Simulation summary

## K₂Zn(H₂P₂O₇)₂·2H₂O (P-1), Li-on-Zn substitution (Li(Zn))
r2SCAN with HSE06 band edges results
0–0 transition energy for electron capture starting from charge state 0: 4.91 eV
Franck–Condon relaxation energy on electron trapping by the 0 charge state: 1.74 eV
average phonon energy ⟨ħω⟩ for electron trapping at a defect of charge 0: 110 meV
lower bound on the Huang–Rhys factor S for electron capture in charge state 0: 15.9
classical barrier for electron capture by multiphonon emission at a center of charge 0: 1.43 eV
emission peak energy for radiative electron capture in charge state 0: 3.16 eV

## Mg₄CuGa (100) (I422), terminated by half a plane of CuGa over 2 Mg
r²SCAN results
isotropic surface stress f (tensile positive): 0.4 N/m

## PtB (I4/mmm), (101) surface, ending in Pt over B
r²SCAN results
work function Φ: 4.86 eV

## KAgSe (P4/nmm)
r2SCAN+rVV10 results
theoretical VBM–CBM gap: 0.91 eV

## SrGeWO₆ (11-20) (P312), terminated by half a plane of O over half a plane of O and O
r²SCAN results
shift of the outer O atoms toward the vacuum, relative to the slab midplane: -0.34 Å

## ZrCl (P-3m1)
r2SCAN+rVV10 results
theoretical Eg (monolayer): 0.00 eV

## Zn₃BeSe₄ (I-42m), Al-on-Zn substitution (Al(Zn)), 4d site at (0, 0.5, 0.25)
HSE06 results
(+/0) defect level above the top of the valence band: 2.95 eV
(+/0) defect level below the bottom of the conduction band: 0.03 eV

## Cu2O (Pn-3m), interstitial H next to interstitial H
HSE06 results
remark: shallow levels aren't counted
most positive stable net charge: 1 e

## TlBi₂Cl₇ (100) (P-1), terminated by Cl over Tl (out of TlCl) and Cl
r2SCAN+rVV10 results
empty surface state depth below EC: 0.14 eV
isotropic surface stress f (tensile positive): -0.1 N/m

## CaLa₂TiO₆ (10-1) (P2₁/c), terminated by O over O and O, from the bulk band edges
HSE06 results
electron affinity (EA): 1.43 eV

## MgO, vacancy–Sc complex (Vac(O)–Sc(Mg))
r²SCAN results
E_bind (Sc(Mg)[+] + Vac(O)[2+] → (Sc(Mg)–Vac(O))[3+], > 0 is attractive): -1.26 eV
E_bind (Sc(Mg)[+] + Vac(O)[+] → (Sc(Mg)–Vac(O))[2+], > 0 is attractive): -0.62 eV
E_bind (Sc(Mg)[+] + Vac(O)[0] → (Sc(Mg)–Vac(O))[+], > 0 is attractive): 0.01 eV
E_bind (Sc(Mg)[0] + Vac(O)[0] → (Sc(Mg)–Vac(O))[0], > 0 is attractive): 0.64 eV

## NaTl2F3 (Immm)
r2SCAN+rVV10 results
energy per unit area required to peel a layer from the bulk: 25.9 meV Å⁻²
E_exf: 75 meV/atom
monolayer ionization potential: 5.08 eV
χ (monolayer): 3.07 eV

## Ca6SnO8 (Fm-3m), (100) surface, ending in O over Ca4O2, from the bulk band edges
r²SCAN results
electron affinity (EA): 0.97 eV

## NaAlTe₂ (100) (I4/mcm), terminated by Te over NaAl
r2SCAN+rVV10 results
surface energy per unit area: 0.26 J m-2

## Cu₂AlBSe₄ (101) (I-4), terminated by Cu over Se, from the bulk band edges
HSE06 results
ionisation energy: 5.63 eV

## As₂SeS₂ (P2₁/c), H interstitial (Hᵢ)
DD-RSH-CAM results
(+/-) defect level above the top of the valence band: 1.50 eV
(+/-) defect level below the bottom of the conduction band: 0.45 eV